Relaxed structures from a DFT study of Ir(hfac)(CO)2 adsorbed on Ir(100)

They can include metastable forms and reference structures, such as a clean host or a free molecule. Learned potentials proposed many of the starting structures, and made any amorphous part.

A slab (C7F6HIr126O4), relaxed in rev-vdW-DF2 with the first 75 atoms held:
144
Lattice="13.643 0 0 0 13.643 0 0 0 27.5" pbc="T T F"
Ir 0 0 6
Ir 2.729 0 6
Ir 5.457 0 6
Ir 8.186 0 6
Ir 10.914 0 6
Ir 0 2.729 6
Ir 2.729 2.729 6
Ir 5.457 2.729 6
Ir 8.186 2.729 6
Ir 10.914 2.729 6
Ir 0 5.457 6
Ir 2.729 5.457 6
Ir 5.457 5.457 6
Ir 8.186 5.457 6
Ir 10.914 5.457 6
Ir 0 8.186 6
Ir 2.729 8.186 6
Ir 5.457 8.186 6
Ir 8.186 8.186 6
Ir 10.914 8.186 6
Ir 0 10.914 6
Ir 2.729 10.914 6
Ir 5.457 10.914 6
Ir 8.186 10.914 6
Ir 10.914 10.914 6
Ir 1.364 1.364 7.929
Ir 4.093 1.364 7.929
Ir 6.822 1.364 7.929
Ir 9.55 1.364 7.929
Ir 12.279 1.364 7.929
Ir 1.364 4.093 7.929
Ir 4.093 4.093 7.929
Ir 6.822 4.093 7.929
Ir 9.55 4.093 7.929
Ir 12.279 4.093 7.929
Ir 1.364 6.822 7.929
Ir 4.093 6.822 7.929
Ir 6.822 6.822 7.929
Ir 9.55 6.822 7.929
Ir 12.279 6.822 7.929
Ir 1.364 9.55 7.929
Ir 4.093 9.55 7.929
Ir 6.822 9.55 7.929
Ir 9.55 9.55 7.929
Ir 12.279 9.55 7.929
Ir 1.364 12.279 7.929
Ir 4.093 12.279 7.929
Ir 6.822 12.279 7.929
Ir 9.55 12.279 7.929
Ir 12.279 12.279 7.929
Ir 0 0 9.859
Ir 2.729 0 9.859
Ir 5.457 0 9.859
Ir 8.186 0 9.859
Ir 10.914 0 9.859
Ir 0 2.729 9.859
Ir 2.729 2.729 9.859
Ir 5.457 2.729 9.859
Ir 8.186 2.729 9.859
Ir 10.914 2.729 9.859
Ir 0 5.457 9.859
Ir 2.729 5.457 9.859
Ir 5.457 5.457 9.859
Ir 8.186 5.457 9.859
Ir 10.914 5.457 9.859
Ir 0 8.186 9.859
Ir 2.729 8.186 9.859
Ir 5.457 8.186 9.859
Ir 8.186 8.186 9.859
Ir 10.914 8.186 9.859
Ir 0 10.914 9.859
Ir 2.729 10.914 9.859
Ir 5.457 10.914 9.859
Ir 8.186 10.914 9.859
Ir 10.914 10.914 9.859
Ir 1.365 1.36 11.807
Ir 4.098 1.362 11.811
Ir 6.831 1.374 11.835
Ir 9.549 1.372 11.829
Ir 12.279 1.364 11.817
Ir 1.368 4.089 11.803
Ir 4.088 4.089 11.803
Ir 6.806 4.068 11.804
Ir 9.537 4.092 11.801
Ir 12.287 4.09 11.803
Ir 1.366 6.825 11.802
Ir 4.085 6.829 11.803
Ir 6.811 6.822 11.796
Ir 9.564 6.824 11.815
Ir 12.267 6.821 11.828
Ir 6.835 9.538 11.833
Ir 9.56 9.545 11.827
Ir 12.275 9.539 11.824
Ir 1.362 9.554 11.806
Ir 4.095 9.553 11.811
Ir 1.364 12.277 11.809
Ir 4.092 12.28 11.804
Ir 6.821 12.279 11.809
Ir 9.55 12.283 11.81
Ir 12.281 12.275 11.804
Ir 2.729 0 13.628
Ir 0.014 2.727 13.629
Ir 2.729 2.726 13.627
Ir 5.439 2.73 13.636
Ir 0.033 5.459 13.617
Ir 2.735 5.455 13.625
Ir 5.447 5.454 13.616
Ir 8.158 5.479 13.591
Ir 0.008 8.189 13.635
Ir 2.717 8.187 13.626
Ir 5.426 8.18 13.625
Ir 0.001 10.916 13.632
Ir 2.728 10.915 13.628
Ir 5.452 10.922 13.63
Ir 8.187 10.941 13.63
Ir 10.922 10.923 13.634
Ir 0 13.64 13.628
Ir 5.458 13.64 13.632
Ir 8.186 13.638 13.634
Ir 10.918 13.631 13.631
Ir 10.912 2.718 13.684
Ir 8.187 2.771 13.727
Ir 10.958 5.45 13.663
Ir 10.925 8.192 13.7
Ir 8.134 8.226 13.76
C 10.448 3.467 15.628
O 10.806 4.833 15.611
Ir 9.499 6.694 15.594
C 8.067 8.143 15.748
C 8.972 3.139 15.768
H 8.848 2.11 16.136
C 8.112 4.042 16.517
F 12.584 3.071 16.67
O 8.226 5.272 16.723
O 7.505 8.602 16.678
F 11.077 1.495 16.844
C 11.262 2.834 16.777
F 6.66 2.145 16.932
C 10.573 7.542 16.9
F 5.789 4.143 17.08
C 6.906 3.425 17.285
O 11.243 8.094 17.655
F 10.852 3.358 17.966
F 7.191 3.443 18.605

A slab (C7F6HIr126O4), relaxed in rev-vdW-DF2 with the first 75 atoms held:
144
Lattice="13.643 0 0 0 13.643 0 0 0 27.5" pbc="T T F"
Ir 0 0 6
Ir 2.729 0 6
Ir 5.457 0 6
Ir 8.186 0 6
Ir 10.914 0 6
Ir 0 2.729 6
Ir 2.729 2.729 6
Ir 5.457 2.729 6
Ir 8.186 2.729 6
Ir 10.914 2.729 6
Ir 0 5.457 6
Ir 2.729 5.457 6
Ir 5.457 5.457 6
Ir 8.186 5.457 6
Ir 10.914 5.457 6
Ir 0 8.186 6
Ir 2.729 8.186 6
Ir 5.457 8.186 6
Ir 8.186 8.186 6
Ir 10.914 8.186 6
Ir 0 10.914 6
Ir 2.729 10.914 6
Ir 5.457 10.914 6
Ir 8.186 10.914 6
Ir 10.914 10.914 6
Ir 1.364 1.364 7.929
Ir 4.093 1.364 7.929
Ir 6.822 1.364 7.929
Ir 9.55 1.364 7.929
Ir 12.279 1.364 7.929
Ir 1.364 4.093 7.929
Ir 4.093 4.093 7.929
Ir 6.822 4.093 7.929
Ir 9.55 4.093 7.929
Ir 12.279 4.093 7.929
Ir 1.364 6.822 7.929
Ir 4.093 6.822 7.929
Ir 6.822 6.822 7.929
Ir 9.55 6.822 7.929
Ir 12.279 6.822 7.929
Ir 1.364 9.55 7.929
Ir 4.093 9.55 7.929
Ir 6.822 9.55 7.929
Ir 9.55 9.55 7.929
Ir 12.279 9.55 7.929
Ir 1.364 12.279 7.929
Ir 4.093 12.279 7.929
Ir 6.822 12.279 7.929
Ir 9.55 12.279 7.929
Ir 12.279 12.279 7.929
Ir 0 0 9.859
Ir 2.729 0 9.859
Ir 5.457 0 9.859
Ir 8.186 0 9.859
Ir 10.914 0 9.859
Ir 0 2.729 9.859
Ir 2.729 2.729 9.859
Ir 5.457 2.729 9.859
Ir 8.186 2.729 9.859
Ir 10.914 2.729 9.859
Ir 0 5.457 9.859
Ir 2.729 5.457 9.859
Ir 5.457 5.457 9.859
Ir 8.186 5.457 9.859
Ir 10.914 5.457 9.859
Ir 0 8.186 9.859
Ir 2.729 8.186 9.859
Ir 5.457 8.186 9.859
Ir 8.186 8.186 9.859
Ir 10.914 8.186 9.859
Ir 0 10.914 9.859
Ir 2.729 10.914 9.859
Ir 5.457 10.914 9.859
Ir 8.186 10.914 9.859
Ir 10.914 10.914 9.859
Ir 1.367 1.362 11.81
Ir 4.096 1.362 11.808
Ir 6.824 1.362 11.807
Ir 9.551 1.365 11.81
Ir 12.278 1.366 11.806
Ir 1.355 4.096 11.822
Ir 4.092 4.094 11.811
Ir 6.824 4.089 11.808
Ir 9.552 4.092 11.806
Ir 12.274 4.089 11.804
Ir 1.364 6.822 11.831
Ir 4.09 6.83 11.821
Ir 6.824 6.819 11.81
Ir 9.548 6.824 11.81
Ir 12.282 6.812 11.822
Ir 1.373 9.548 11.821
Ir 12.28 9.549 11.811
Ir 4.097 9.555 11.804
Ir 6.82 9.551 11.806
Ir 9.548 9.554 11.808
Ir 1.361 12.281 11.81
Ir 4.094 12.277 11.806
Ir 6.821 12.278 11.81
Ir 9.548 12.281 11.807
Ir 12.275 12.281 11.808
Ir 8.186 0 13.627
Ir 10.914 0.003 13.629
Ir 13.641 0.009 13.627
Ir 2.732 2.7 13.622
Ir 5.464 2.722 13.627
Ir 8.188 2.729 13.629
Ir 10.915 2.729 13.63
Ir 13.637 2.732 13.628
Ir 5.486 5.454 13.622
Ir 8.195 5.455 13.627
Ir 10.918 5.451 13.628
Ir 5.454 8.192 13.628
Ir 8.177 8.188 13.627
Ir 10.886 8.189 13.622
Ir 2.735 10.911 13.628
Ir 5.457 10.914 13.63
Ir 8.183 10.915 13.629
Ir 10.908 10.921 13.627
Ir 13.64 10.943 13.622
Ir 2.731 13.634 13.627
Ir 5.457 13.64 13.629
Ir 2.798 5.388 13.74
Ir 0.004 5.462 13.681
Ir 2.726 8.183 13.679
Ir 13.574 8.255 13.741
Ir 1.368 6.825 15.523
C 2.823 5.368 15.755
C 13.555 8.281 15.755
O 3.339 4.856 16.68
O 13.044 8.796 16.681
O 0.329 5.792 17.046
O 2.43 7.885 17.013
C 0.515 5.982 18.289
C 2.264 7.718 18.262
F 4.474 8.436 18.747
F 11.951 5.288 18.821
F 2.886 9.936 18.822
F 13.53 3.777 18.897
C 1.395 6.855 18.932
C 13.244 5.074 19.141
C 3.185 8.646 19.083
H 1.402 6.865 20.017
F 3.062 8.449 20.412
F 13.39 5.292 20.464
